Calculated properties

According to r²SCAN, MgV7O8 (space group C2/m, monoclinic) has a net moment of 0.00 μB per atom.